Computed values

Mg4PdTl (space group I422); PBEsol (remark: without LO-TO splitting); top zone-centre optical mode: 255 1/cm
MnRe3Ga4Si4 (space group #107), uniaxially strained by +1.5% along [110]; PBEsol (remark: without LO-TO splitting); top zone-centre optical mode: 442 1/cm